## gaseous InCpCl2, name: dichloro(cyclopentadienyl)indium
CCSD(T)//ωB97X-D3(BJ) results
remark: not checked against measurements
first vertical ionization energy: 9.20 eV
adiabatic ionisation potential (AIP) for forming the rearranged cation: 8.56 eV
vertical first electron affinity: 0.55 eV
EA (adiabatic, to the rearranged anion): 1.98 eV
vertical electron detachment energy of the rearranged anion: 3.29 eV

## a perfect crystal of fcc Cu, pulled normal to (553) at 0 K with the lateral lattice held and no shear, in its smallest cell, which allows no slip, tension positive
RPBE results
σn at ε = 30%: 17.2 GPa
σn at ε = 33%: 16.2 GPa

## bare amorphous InGaZnO4, band of the symmetric Zn-O stretch of O bonded to Al and three Zn (mixed with the motion of the slab's own bonds; one mode per cell) at the reacting site before the step AlMe2* → AlMe* + Me* (earlier: AlMe3 monomer dissociates at its bond to Me), 1.2 nm² cell
r2SCAN+rVV10 results
remark: not checked against measurements; one small patch, and a learned potential made the glass; less sure, as it couples to atoms that were held
per-cell infrared absorption intensity for light polarized normal to the surface: 16 km/mol

## Ni2Si (space group Pnma, orthorhombic), Nb diffusing by the vacancy mechanism, on Ni's site, paired with a vacancy of Ni, axes b < a < c, rich limits set by the pure elements or spontaneous vacancies, ignoring other compounds
RPBE on r2SCAN geometries results
remark: the same calculation in r2SCAN missed its lab check; diffusion in real samples may be far faster
diffusion activation energy at the equilibrium vacancy concentration under Ni-rich conditions: 2.55 eV
diffusion activation energy at the equilibrium vacancy concentration under Si-rich conditions: 1.78 eV

## reaction Mo(CO)* → Mo* + CO* on Mo/Si-terminated tetragonal MoSi2(110)
rev-vdW-DF2 results
breaking Mo-O bond distance at the TS: 2.88 Å
TS imaginary mode frequency with a frozen slab (absolute value): 44 cm⁻¹
q_ads(TS), net Bader charge: -0.55 e
zero-point energy correction to the forward activation energy: 0.00 eV

## OH–Si(111) with one OH on every atop site, those unreacted O-H bonds that were held in place (4 per cell) around the step O-H* + SiMe3(NMe2) → O-SiMe3* + HNMe2, 1.2 nm² cell
finite-field PBEsol results
remark: not checked against measurements; an idealized termination; the product may have lower forms; each bond is taken as a local mode
total IR absorption intensity of these bonds' stretches in the step's product state (E-field along the surface normal): 43 km/mol

## hydroxylated monoclinic HfO2(-111) surface carrying 2.3 terminal and 2.3 bridging OH per nm², modified by Br substitution of OH at 0.8 per nm², recoil ejection of Br from the surface, kick along the outward normal to the Br atom, which has 3 Br-Hf bonds to the surface and is outermost, 1.31 nm² cell at 0 K
r2SCAN+rVV10 on r2SCAN geometries results
remark: not checked against measurements
energy required to fully detach neutral Br without re-optimisation of any atomic positions: 5.22 eV

## single Co adatom on Al(111) with Bi in a quarter of its top layer
RPBE results
remark: not checked against measurements; the adatom is metastable, as it's lower once it enters or rearranges the surface; the adatom is partly embedded, or the surface buckles under it; the added element's arrangement is assumed
lowest hopping diffusion barrier: 0.510 eV
E_exch, barrier for swapping with a top-layer atom: 0.126 eV